Calculated properties

With DFT-r2SCAN, we obtain for a (100)-oriented cubic Laves phase LaIr2 surface (top layer La, then 2 Ir) a work function of 2.81 eV.